Calculated properties

gas-phase reaction Hf(nPr)(NMe2)3 → HfH(NMe2)3 + propene
functional: transition-state theory on r2SCAN-D4//PBE0-D3(BJ)
remark: not checked against measurements
log10 of the high-pressure-limit unimolecular rate constant k∞ in s⁻¹ at 200 °C: -1.4
log10 of the high-pressure-limit unimolecular rate constant k∞ in s⁻¹ at 300 °C: 1.1
log10 of the high-pressure-limit unimolecular rate constant k∞ in s⁻¹ at 400 °C: 3.0

gas-phase reaction SiMe(NMe2)3 → SiHMe(NMe2)2 + MeN=CH2
functional: transition-state theory on ωB97M-V//PBE0-D3(BJ)
remark: not checked against measurements
log10 of the high-pressure-limit unimolecular rate constant k∞ in s⁻¹ at 200 °C: -24.2
log10 of the high-pressure-limit unimolecular rate constant k∞ in s⁻¹ at 300 °C: -17.7
log10 of the high-pressure-limit unimolecular rate constant k∞ in s⁻¹ at 400 °C: -13.1

gas-phase reaction Al(iPr)3 → AlH(iPr)2 + propene
functional: transition-state theory on ωB97M(2)//PBE0-D3(BJ)
remark: not checked against measurements
log10 of the high-pressure-limit unimolecular rate constant k∞ in s⁻¹ at 200 °C: -1.4
log10 of the high-pressure-limit unimolecular rate constant k∞ in s⁻¹ at 300 °C: 1.1
log10 of the high-pressure-limit unimolecular rate constant k∞ in s⁻¹ at 400 °C: 2.8

gas-phase reaction AlH2(SH) → AlH + H2S
functional: transition-state theory on PBE0-D3(BJ)
remark: not checked against measurements
log10 of the high-pressure-limit unimolecular rate constant k∞ in s⁻¹ at 200 °C: -15.6
log10 of the high-pressure-limit unimolecular rate constant k∞ in s⁻¹ at 300 °C: -10.4
log10 of the high-pressure-limit unimolecular rate constant k∞ in s⁻¹ at 400 °C: -6.8

gas-phase reaction Se(NEt2)2 → Se(NHEt)(NEt2) + C2H4
functional: transition-state theory on CCSD(T)//PBE0-D3(BJ)
remark: not checked against measurements
log10 of the high-pressure-limit unimolecular rate constant k∞ in s⁻¹ at 200 °C: -16.1
log10 of the high-pressure-limit unimolecular rate constant k∞ in s⁻¹ at 300 °C: -10.9
log10 of the high-pressure-limit unimolecular rate constant k∞ in s⁻¹ at 400 °C: -7.3

gas-phase reaction TaF4(NEt2) → TaF4(NHEt) + C2H4
functional: transition-state theory on r2SCAN-D4//PBE0-D3(BJ)
remark: not checked against measurements
log10 of the high-pressure-limit unimolecular rate constant k∞ in s⁻¹ at 200 °C: -16.0
log10 of the high-pressure-limit unimolecular rate constant k∞ in s⁻¹ at 300 °C: -10.7
log10 of the high-pressure-limit unimolecular rate constant k∞ in s⁻¹ at 400 °C: -7.0

gas-phase reaction GaEt → GaH + C2H4
functional: transition-state theory on ωB97M-V//PBE0-D3(BJ)
remark: not checked against measurements; the saddle lies below the separated products
log10 of the high-pressure-limit unimolecular rate constant k∞ in s⁻¹ at 200 °C: 1.4
log10 of the high-pressure-limit unimolecular rate constant k∞ in s⁻¹ at 300 °C: 3.4
log10 of the high-pressure-limit unimolecular rate constant k∞ in s⁻¹ at 400 °C: 4.9

the gas-phase reaction NbH(NMe2)4 → Nb(NMe2)3 + HNMe2
functional: transition-state theory on PBE0-D3(BJ)
remark: not checked against measurements; the saddle lies below the separated products; the products need a change of spin
log10 of the high-pressure-limit unimolecular rate constant k∞ in s⁻¹ at 200 °C: -3.3
log10 of the high-pressure-limit unimolecular rate constant k∞ in s⁻¹ at 300 °C: -0.5
log10 of the high-pressure-limit unimolecular rate constant k∞ in s⁻¹ at 400 °C: 1.5